First-principles data

| crystal | system | method | remark | energy of the transition state relative to the neutral passivated site alone and an electron at the conduction edge of Si0.75Ge0.25 [eV] |
|---|---|---|---|---|
| a Si dangling bond (backed by two Si and one O) near the interface of SiO2 on Si0.75Ge0.25(001) strained to Si | 0.7 Å into the Si0.75Ge0.25 from interface 2, total charge -1, reaction: Si-H → bare Si + H in a nearby bond | hybrid DFT (HSE06) | one path at one site in one model; more than one step, with one saddle converged; this method missed its lab check | 3.12 |